DFT results

Compound & Space group & Theory & Remark & Energy above hull [meV/atom] & Density [g/cm³] \\
\hline
monoclinic Er3Si3O10F & P21/c, no. 14 & r²SCAN & 4f levels left out & 0.0 & 6.20 \\